According to MACE-MPA-0 (machine-learned potential), Ni₂Fe₃Mn (C2/m, no. 12) has an isotropic shear modulus μ (Hill approximation) of 86.61 GPa, an E_Hill of 218.3 GPa, a Poisson's ratio (Voigt–Reuss–Hill average) of 0.260, a polycrystalline P-wave velocity of 5.679 km/s, an aggregate shear-wave velocity V_S of 3.233 km/s and a Debye characteristic temperature from elastic data of 476.1 K.
According to DFT-PBEsol, the neutral Sn vacancy (V_Sn) (next to 4 Si) in Sn₂Ge₂Si₃ (P1, no. 1) (28-atom cell) has a maximum host-atom displacement of 2.354 Å.
According to DFT-PBEsol, Au₆PdMg (Fmmm, no. 69) has a Debye characteristic temperature from elastic data of 196.4 K.
At the DFT-PBEsol level, the neutral As vacancy (V_As) (site 3 of 3) in Ga₃In₅As₃Sb₅ (Cm, no. 8) (32-atom cell, from the pure elements) (remark: doubtful) shows a formation energy of 1.96 eV.